Simulation summary

## nickel bromide (0001) [R-3m] deposited on gallium selenide (0001) [P63/mmc]
r²SCAN+rVV10 results
work of separation: 0.244 J/m²
shortest distance across: 3.92 Å
interface dipole: -0.0320 eV

## Mg3S4 (P-3m1)
r2SCAN results
calculated band gap: 2.15 eV